Formula	Space group	Functional	Result
Ir1 Ni2 Zr1	#59	r2SCAN	average Bader volume per Zr atom 12.0 Å³; average Bader volume per Ni atom 12.2 Å³; average Bader volume per Ir atom 19.5 Å³
Ca2LaNbO6	R3	r2SCAN	average Bader volume per Ca atom 12.1 Å³; average Bader volume per La atom 19.1 Å³; average Bader volume per Nb atom 9.3 Å³; average Bader volume per O atom 15.2 Å³
Ag2 Ge1 S3	#36	r2SCAN	average Bader volume per Ag atom 21.8 Å³; average Bader volume per Ge atom 13.5 Å³; average Bader volume per S atom 25.7 Å³
Al1 B6 Cr2	#191	r2SCAN	average Bader volume per Cr atom 8.5 Å³; average Bader volume per Al atom 3.7 Å³; average Bader volume per B atom 8.4 Å³
ordered In0.5Ga0.5S	#140	r2SCAN	average Bader volume per In atom 24.5 Å³; average Bader volume per Ga atom 12.1 Å³; average Bader volume per S atom 27.7 Å³
C16H28Cl2N4PdS2	#2	r²SCAN+rVV10	average Bader volume per N atom 10.9 Å³; average Bader volume per H atom 6.5 Å³; average Bader volume per Pd atom 19.2 Å³; average Bader volume per C atom 9.4 Å³; average Bader volume per S atom 27.9 Å³; average Bader volume per Cl atom 30.2 Å³
K1 Sb1	#19	r²SCAN+rVV10	average Bader volume per K atom 24.4 Å³; average Bader volume per Sb atom 51.7 Å³
Br6 Cd1 Rb1 Rh1	#149	r²SCAN+rVV10	average Bader volume per Rb atom 29.3 Å³; average Bader volume per Cd atom 17.1 Å³; average Bader volume per Rh atom 14.6 Å³; average Bader volume per Br atom 36.5 Å³